DFT results

Compound, Symmetry, Functional, Volume [Å³/atom]
AlRhNbLi, P4/nmm, r2SCAN, 15.8